Relaxed structures from a DFT study of Ga on Si's site near the interface of Si3N4 on the polar faces of Al0.25Ga0.75N

They can include metastable forms and reference structures, such as a clean host or a free molecule. Learned potentials proposed many of the starting structures, and made any amorphous part.

A periodic cell (Al40Ga111H42N292Si99, net moment 1 μB), relaxed in HSE06:
584
Lattice="11.0371 11.4701 0 -11.9201 11.4701 0 -0.3003 -0.2072 23.7841" pbc="T T T"
H -4.207 10.329 0.018
H 7.267 10.327 0.054
N 0.045 6.625 0.528
N -1.708 12.664 0.474
N 9.756 12.665 0.503
N -0.391 18.088 0.529
N -2.307 4.408 0.686
N -2.734 15.866 0.683
N 5.63 16.479 0.746
N 0.75 3.514 0.842
N -0.911 9.676 0.828
N -7.163 11.069 0.773
N 4.291 11.105 0.801
N -4.923 13.447 0.808
N 6.564 13.44 0.797
N -8.08 14.177 0.841
N 3.42 14.161 0.803
N 0.326 14.983 0.842
N -5.823 16.491 0.768
N 1.685 20.364 0.847
N -1.356 21.146 0.834
N -3.175 7.367 0.911
N -6.231 8.036 0.912
N 5.244 8.041 0.936
N 2.128 8.899 0.856
N -3.611 18.836 0.925
N 3.104 5.799 0.967
N -4.004 10.419 1.002
N 7.47 10.418 1.037
N -10.28 11.881 0.967
N 1.198 11.883 0.97
N 2.664 17.267 0.952
Ga -3.171 13.962 1.245
Ga -1.335 7.85 1.326
Al -2.223 10.965 1.315
Al 9.252 10.961 1.334
Ga 8.313 13.962 1.257
Ga -1.776 19.321 1.331
Al 0.409 1.673 1.369
Ga -0.521 4.871 1.395
Ga -3.653 5.57 1.431
Ga 1.793 7.048 1.37
Al 0.842 10.184 1.429
Ga -5.377 11.743 1.429
Ga 6.097 11.743 1.446
Ga -8.552 12.357 1.438
Al -0.034 13.143 1.365
Ga 5.26 14.646 1.402
Ga -6.227 14.658 1.402
Ga 2.154 15.551 1.444
Ga -0.958 16.335 1.394
Ga -4.078 17.038 1.44
Ga 1.35 18.513 1.371
Al 0.398 21.654 1.426
Ga 2.581 4.087 1.458
Al 4.768 6.263 1.457
Ga -4.487 8.63 1.539
Ga -7.576 9.325 1.496
Ga 3.901 9.332 1.51
Ga 2.915 12.364 1.466
Al 4.32 17.735 1.452
Ga 6.991 8.624 1.558
N -2.25 10.935 3.233
N 9.229 10.934 3.25
N 0.358 1.753 3.282
N -0.515 4.845 3.308
N -1.376 7.837 3.288
N 0.861 10.075 3.337
N -0.083 13.224 3.278
N -3.125 13.983 3.254
N 8.351 13.983 3.26
N -0.951 16.313 3.307
N -1.814 19.307 3.294
N 0.42 21.542 3.333
N 2.575 4.051 3.405
N -3.658 5.545 3.356
N 4.828 6.327 3.379
N 1.734 7.111 3.371
N -4.529 8.612 3.447
N -7.58 9.319 3.42
N 3.899 9.324 3.433
N -5.392 11.673 3.375
N 6.085 11.677 3.388
N -8.425 12.421 3.385
N 3.05 12.428 3.401
N -6.257 14.79 3.361
N 5.223 14.788 3.355
N 2.141 15.518 3.394
N -4.091 17.014 3.366
N 4.386 17.796 3.37
N 1.295 18.578 3.367
N 6.951 8.61 3.466
Ga -2.276 4.287 3.948
Al 3.042 5.826 3.918
Ga -0.933 9.644 3.929
Ga -10.232 11.913 3.919
Ga 1.241 11.915 3.926
Ga -1.823 12.71 3.943
Ga -4.92 13.483 3.928
Ga 6.56 13.482 3.94
Ga -2.714 15.755 3.95
Al 2.601 17.295 3.916
Ga -1.372 21.112 3.936
Ga 0.804 3.519 3.967
Ga -0.032 6.606 3.99
Ga -3.148 7.339 3.97
Al -6.262 8.078 4.011
Al 5.217 8.076 4.021
Al 2.139 8.851 4.001
Ga -4.023 10.433 3.967
Ga 7.455 10.431 3.98
Ga -7.133 11.141 4.035
Ga 4.344 11.143 4.048
Ga 9.658 12.709 3.95
Ga -8.016 14.223 3.989
Ga 3.465 14.226 3.997
Ga 0.366 14.99 3.962
Al -5.829 16.524 3.976
Al 5.647 16.524 3.973
Ga -0.473 18.075 3.991
Ga -3.586 18.808 3.981
Al 1.698 20.32 3.996
N 2.998 5.842 5.847
N 2.556 17.313 5.843
N -1.384 1.226 5.901
N 0.773 3.543 5.921
N -2.229 4.299 5.899
N -0.033 6.557 5.94
N -3.144 7.359 5.906
N -6.287 8.13 5.889
N 5.191 8.129 5.9
N -9.316 8.852 5.896
N 2.163 8.852 5.902
N -0.945 9.65 5.88
N -4.056 10.455 5.918
N 7.421 10.455 5.93
N -10.227 11.929 5.893
N 1.251 11.931 5.897
N -1.824 12.697 5.895
N -4.932 13.429 5.901
N 6.545 13.429 5.908
N -8.026 14.22 5.93
N 3.453 14.221 5.935
N 0.333 15.015 5.917
N -2.668 15.77 5.9
N -5.813 16.513 5.861
N 5.664 16.512 5.857
N -0.474 18.029 5.94
N -3.585 18.83 5.917
N -1.386 21.12 5.887
N -7.11 11.129 5.985
N 4.367 11.13 5.995
Ga -2.717 2.498 6.518
Ga 2.568 4.051 6.52
Al -0.497 4.8 6.521
Ga -3.605 5.558 6.493
Ga -6.706 6.321 6.509
Ga 4.772 6.318 6.516
Al 1.721 7.092 6.489
Ga -1.367 7.873 6.529
Ga -4.502 8.645 6.498
Ga 6.975 8.643 6.51
Al -7.587 9.366 6.519
Al 3.893 9.364 6.528
Ga -10.649 10.145 6.55
Ga 0.829 10.145 6.548
Ga -2.268 10.917 6.542
Ga 9.21 10.915 6.55
Al -5.373 11.684 6.529
Al 6.105 11.683 6.539
Ga -3.159 13.97 6.512
Ga -6.252 14.729 6.532
Ga 5.227 14.729 6.536
Ga 2.125 15.523 6.52
Al -0.939 16.274 6.521
Ga -4.047 17.028 6.499
Al 1.277 18.566 6.487
Ga -1.809 19.343 6.537
Ga 0.384 1.736 6.559
Ga -8.469 12.434 6.562
Ga 3.009 12.434 6.569
Ga -0.059 13.209 6.556
N -0.491 4.789 8.417
N -3.654 5.556 8.427
N 1.723 7.095 8.378
N -4.533 8.63 8.441
N -7.563 9.334 8.408
N 3.92 9.332 8.418
N -5.385 11.69 8.432
N 6.092 11.688 8.443
N -0.935 16.267 8.417
N -4.097 17.028 8.434
N 1.277 18.572 8.376
N 0.412 1.7 8.529
N -2.727 2.502 8.46
N 2.607 4.008 8.48
N -6.655 6.321 8.468
N 4.823 6.316 8.475
N -1.376 7.913 8.47
N 6.942 8.629 8.453
N -10.638 10.192 8.522
N 0.842 10.193 8.519
N -2.269 10.918 8.492
N 9.207 10.915 8.501
N -8.501 12.473 8.524
N 2.979 12.473 8.53
N -0.028 13.174 8.526
N -3.166 13.977 8.454
N -6.292 14.756 8.49
N 5.186 14.756 8.492
N 2.163 15.482 8.478
N -1.82 19.384 8.478
Ga -2.284 4.312 9.026
Al -5.374 5.037 9.041
Ga -0.042 6.603 9.019
Ga -3.168 7.362 9.009
Al -6.258 8.1 9.015
Al 5.219 8.09 9.031
Ga -2.727 15.786 9.03
Ga -0.486 18.078 9.029
Ga -3.611 18.832 9.021
Ga -1.395 1.235 9.113
Ga 0.84 3.515 9.129
Ga 3.018 5.814 9.087
Ga -9.329 8.861 9.111
Ga 2.15 8.858 9.105
Ga -4.054 10.413 9.079
Ga 7.422 10.411 9.092
Ga -7.171 11.138 9.06
Ga 4.309 11.135 9.072
Ga -1.837 12.71 9.106
Ga -4.942 13.472 9.09
Ga 6.534 13.469 9.099
Al -8.026 14.23 9.1
Al 3.45 14.233 9.098
Ga 0.392 14.992 9.123
Al -5.816 16.505 9.052
Ga 2.572 17.293 9.076
Ga -0.923 9.696 9.187
Al -10.206 11.924 9.168
Al 1.271 11.926 9.167
Ga -1.365 21.165 9.197
N -2.291 4.315 10.949
N -5.355 5.009 10.931
N -0.023 6.641 10.941
N -3.14 7.384 10.917
N -6.269 8.107 10.9
N 5.205 8.087 10.918
N -5.796 16.473 10.945
N -3.586 18.858 10.929
N 2.959 5.84 11.032
N -4.05 10.418 11.041
N -7.216 11.056 11
N 4.262 11.051 11.015
N -1.859 12.773 11.049
N -8.022 14.237 10.999
N 3.45 14.246 10.997
N -2.734 15.795 10.954
N 2.513 17.328 11.018
N -0.469 18.122 10.953
N -1.42 1.294 11.057
N 0.814 3.495 11.125
N -9.307 8.815 11.081
N 2.17 8.808 11.07
N 7.422 10.416 11.055
N -10.237 11.924 11.09
N 1.239 11.927 11.092
N -4.885 13.455 11.059
N 6.584 13.453 11.072
N 0.362 14.977 11.115
N -0.926 9.758 11.206
N -1.37 21.229 11.217
Ga -0.515 4.864 11.518
Ga -6.701 6.296 11.512
Ga -0.965 16.347 11.53
Al 0.347 1.707 11.647
Al -2.7 2.582 11.575
Ga -3.624 5.625 11.575
Ga 4.775 6.271 11.555
Ga -1.383 7.901 11.594
Ga -4.495 8.604 11.553
Ga 6.974 8.601 11.572
Al -7.557 9.277 11.595
Al 3.916 9.264 11.601
Ga -5.458 11.643 11.589
Ga 6.019 11.636 11.616
Al -0.096 13.188 11.639
Al -3.141 14.059 11.576
Ga -6.256 14.702 11.627
Ga 5.217 14.713 11.619
Ga -4.069 17.101 11.592
Ga -1.835 19.377 11.616
Al 1.664 7.072 11.665
Ga -2.352 11.034 11.748
Ga -8.449 12.441 11.702
Ga 3.028 12.444 11.699
Ga 2.141 15.542 11.748
Al 1.217 18.551 11.68
Ga 2.599 4.058 11.78
Ga 9.121 11.027 11.765
Ga -10.545 10.124 11.875
Ga 0.938 10.116 11.864
H 0.233 1.492 13.224
H -0.217 13.006 13.218
H -8.212 12.591 13.286
H 3.281 12.617 13.28
N -2.534 2.946 13.378
N -0.686 5.194 13.442
N 5.001 6.104 13.449
N -6.477 6.153 13.398
N -4.497 8.292 13.441
N -5.827 11.496 13.422
N -2.992 14.436 13.382
N -3.408 5.77 13.49
N 1.386 7.149 13.532
N -1.49 7.808 13.485
N 6.959 8.304 13.461
N 4.037 8.686 13.545
N 5.647 11.491 13.454
N -1.144 16.692 13.456
N -3.86 17.263 13.508
N -1.954 19.306 13.509
N -7.433 8.715 13.551
N 2.451 15.812 13.619
N 0.929 18.641 13.555
N 2.949 4.268 13.656
N -6.352 14.608 13.725
N 5.097 14.654 13.729
N -9.926 9.842 13.831
N 1.57 9.825 13.81
N -2.904 11.489 13.798
N 8.555 11.468 13.838
H -0.024 4.527 13.868
Si -2.329 4.568 13.921
H -7.235 9.65 13.941
H 4.243 9.616 13.94
H -5.381 14.86 13.94
H 6.062 14.928 13.942
H -0.482 16.026 13.878
Si -2.787 16.057 13.935
Si -3.086 7.414 13.997
Si -5.995 7.646 14.024
Si 5.469 7.62 14.033
Si -3.549 18.909 14.035
Si -0.216 6.831 14.098
Si 4.046 16.201 14.145
Si -0.682 18.333 14.127
Si -7.372 16.12 14.212
H 0.445 2.639 14.296
Si 2.372 8.331 14.316
H -2.163 10.999 14.348
H -0.008 14.146 14.288
Si 1.927 19.831 14.315
H 9.3 10.981 14.386
Si 5.161 12.851 14.44
Si -4.524 11.202 14.483
Si -6.318 12.825 14.451
Si 6.932 11.201 14.551
Si -3.089 13.21 14.559
Si 8.399 13.196 14.559
N 0.55 3.382 14.995
N 0.093 14.879 14.999
Si 2.173 3.889 15.12
Si -10.603 10.6 15.138
Si 0.902 10.611 15.1
N -4.663 12.866 15.146
N 6.812 12.896 15.146
Si 1.698 15.434 15.099
N 1.076 12.292 15.343
N -10.403 12.271 15.402
N -0.805 10.666 15.515
N -2.273 4.324 15.587
N -2.731 15.798 15.601
N -1.264 22.125 15.566
N -5.787 7.676 15.738
N 5.656 7.68 15.728
N -3.006 7.864 15.703
N -8.55 14.202 15.707
N 2.907 14.279 15.656
N -3.492 19.362 15.742
N -1.386 1.836 15.761
N -0.377 6.779 15.846
N -4.88 10.191 15.787
N -7.255 11.944 15.77
N 4.189 12.032 15.758
N -1.83 13.319 15.758
N 6.564 10.255 15.916
N -7.219 16.295 15.943
N 4.148 16.459 15.851
N -0.865 18.282 15.879
Si -0.869 3.452 16.012
N 2.783 8.001 16.006
N -8.673 8.054 16.005
Si -1.319 14.939 16.021
Si -0.543 12.293 16.109
Si 2.567 12.71 16.079
Si -0.108 0.814 16.157
H -2.421 5.118 16.193
N 1.945 5.23 16.248
Si -8.897 12.644 16.151
H -2.897 16.584 16.214
Si -4.434 8.6 16.282
Si 6.977 8.601 16.345
N 1.452 16.737 16.274
H 6.178 13.864 16.629
Si -1.645 7.603 16.721
Si -7.103 7.951 16.732
N 1.282 10.026 16.733
Si 4.114 14.963 16.674
Si 4.362 7.927 16.754
N -10.217 10.013 16.774
Si -6.199 10.876 16.777
Si 5.143 10.933 16.819
Si -7.385 14.806 16.843
Si -2.149 19.078 16.78
H -5.499 13.529 16.934
Si 3.438 5.388 17.049
Si 0.492 5.734 16.993
Si 2.945 16.925 17.048
Si -0.001 17.237 17.017
Si -0.361 10.217 17.133
Si -0.831 21.682 17.191
N 4.174 9.585 17.328
N 5.495 14.257 17.294
Si 2.476 9.123 17.434
N -7.235 9.589 17.372
N -0.411 4.187 17.459
Si -8.971 9.169 17.455
N -0.866 15.679 17.47
N -6.227 13.824 17.588
H -4.632 6.071 17.662
N 2.141 12.834 17.728
H -5.092 17.434 17.702
N -1.16 8.926 17.768
N -0.566 11.805 17.837
N -9.317 12.814 17.798
N -1.654 20.403 17.829
N -0.155 0.343 17.886
N -2.034 6.456 17.913
N 4.062 6.681 17.958
N 6.934 8.648 18.029
N -4.378 8.772 18.001
N -5.056 11.588 18.035
N 3.135 15.49 18.015
N -2.506 17.895 17.965
N 3.603 18.204 17.951
N 3.497 3.998 18.061
H 1.503 12.142 18.093
N 5.937 11.759 18.172
H -9.895 12.089 18.194
N 0.617 6.727 18.415
N 0.157 18.228 18.447
H -3.112 13.593 18.465
Si -3.499 6.039 18.603
Si -4.075 10.365 18.731
Si 5.526 13.309 18.718
Si 2.374 14.169 18.729
Si -3.981 17.45 18.664
Ga 7.249 10.481 18.763
Si -9.234 14.188 18.807
Si -1.396 3.883 18.901
Si -1.85 15.354 18.917
Si -5.998 12.741 19.014
N -2.244 13.669 18.987
N -1.828 2.216 19.059
N -3.062 4.511 19.216
Si -0.885 6.511 19.217
N -9.353 8.847 19.195
N 2.117 8.764 19.164
N -3.533 15.888 19.225
Si -1.102 0.672 19.332
Si -1.517 12.152 19.274
Si -1.339 17.968 19.258
N -2.459 10.67 19.352
Si -1.302 9.305 19.475
N 9.018 10.689 19.492
H 8.286 13.701 19.487
Si -1.829 20.777 19.543
Si -4.957 8.136 19.563
Si 6.476 8.068 19.585
N 3.818 13.544 19.627
Si 4.265 6.173 19.672
Si 3.833 17.793 19.665
N 1.313 2.999 19.842
Si 1.614 7.217 19.774
N -6.926 11.392 19.812
Si 1.16 18.746 19.785
N -0.519 4.978 19.92
N 1.161 14.507 19.909
N -0.909 16.405 19.927
N 3.973 10.632 19.959
N -8.081 13.744 19.977
N -6.478 16.31 20.024
N 4.98 16.418 20.028
N 2.552 5.792 20.117
N -3.966 6.853 20.085
N -6.561 7.941 20.12
N 6.129 14.12 20.126
N 2.145 17.353 20.115
N -4.414 18.29 20.122
N 4.88 7.734 20.229
N -1.558 7.784 20.156
N -4.805 9.758 20.17
N -5.487 13.914 20.243
N -2.013 19.227 20.2
Si -4.335 4.279 20.308
N 6.523 9.63 20.299
Si -4.795 15.499 20.302
N 0.081 9.903 20.364
Si -9.747 10.053 20.445
Si 1.88 10.057 20.363
N -9.771 11.776 20.373
N 1.766 11.83 20.352
Si 1.134 4.628 20.47
Si 0.784 16.134 20.477
N -0.444 21.33 20.488
Si 3.431 12.098 20.56
Si -6.992 14.788 20.633
Si 4.56 14.822 20.562
Si -6.671 9.75 20.655
Si -8.138 12.185 20.657
Si 1.139 1.58 20.937
Si 4.758 9.383 20.877
H -0.276 10.681 20.921
Si 0.754 13.057 20.924
N -0.877 12.43 20.982
H -0.799 22.141 21.008
N -0.467 0.911 21.072
Si -2.756 7.376 21.309
H 0.224 8.225 21.344
Si -3.224 18.804 21.333
N 0.713 7.331 21.385
N 0.273 18.811 21.403
H -0.275 19.671 21.362
N -8.311 9.881 21.527
N 3.029 9.688 21.769
Si 7.249 10.002 21.811
Si -4.186 10.087 21.769
N -3.503 11.737 22.009
N -4.555 15.763 22.044
N -4.146 4.406 22.054
N 7.917 11.684 22.089
N 0.769 4.805 22.183
N -1.922 6.022 22.203
N -3.26 8.73 22.175
N 8.214 8.675 22.235
N 3.726 12.378 22.231
N 4.064 15.042 22.181
N 0.385 16.275 22.186
N -2.346 17.455 22.206
N -5.919 10.152 22.255
H -4.313 12.303 22.281
N -7.841 12.401 22.335
N -7.39 15.088 22.28
Si -1.669 1.216 22.412
N 1.682 2.29 22.415
N -1.391 3.017 22.398
H -6.145 6.11 22.387
H 5.484 6.115 22.384
N 5.5 10.003 22.406
Si -2.072 12.72 22.375
N 1.255 13.722 22.433
N -1.78 14.492 22.391
Si -0.155 6.225 22.481
H 7.147 12.196 22.532
Si -0.586 17.678 22.488
Si -2.517 4.408 22.703
Si -2.945 15.852 22.693
Si -7.406 10.823 22.809
Si 4.038 10.783 22.846
Si -6.14 16.201 22.796
Si 5.282 16.215 22.781
Si 0.364 3.331 22.902
Si 3.005 13.813 22.876
Si -8.489 13.871 22.905
Si -0.042 14.802 22.903
H 1.911 8.702 23.62
H -1.252 9.452 23.59
H 1.452 20.149 23.611
H -1.715 20.921 23.596
H -3.524 7.329 23.686
H -6.506 7.884 23.677
H 4.982 7.906 23.703
H -3.966 18.825 23.701
